Computed values

Tb(SO3)F (space group P21/m); DFT (r2SCAN); formation energy per atom: -2.78 eV per atom
beta-Nb2N (space group P-31m); DFT (PBEsol); shear modulus G: 140 GPa; Young's modulus: 360 GPa
Li5Ti7O16 (space group Pnnm), neutral oxygen-site vacancy; DFT (r2SCAN); net magnetic moment of the vacancy supercell relative to the pristine supercell: 0.81 μ_B
Cs2MgTe2 (space group Ibam); r²SCAN+rVV10; shear modulus G: 5 GPa; Young's modulus: 13 GPa